{"formula": "SrMoCO2", "sg": "P4/mmm, No. 123", "xc": "RPA@r2SCAN", "formation energy [eV per atom]": -1.33}
{"formula": "Na3BiAs6Se12", "sg": "P-3, No. 147", "xc": "GGA-PBEsol", "formation energy [eV per atom]": -0.34}